Computed values

Calculations on Ca2AuBi (Fm-3m) with r2SCAN meta-GGA yield a volume of 27 Å³/atom. Calculations on RbMgVO4 (P63) with r2SCAN meta-GGA yield a volume of 18 Å³/atom.